Computed values

Compound, Case, Theory, Remark, C_Q (e²qQ/h) of ¹⁷O [MHz], Quadrupolar asymmetry
a-InZnO (In:Zn = 1:2), "O atom (bonded to 1 In and 3 Zn at 2.01 to 2.17 Å), melt-quench model no. 1, without defects", DFT (r2SCAN), such values missed their lab check; a learned potential made the glass, 3.67, 0.54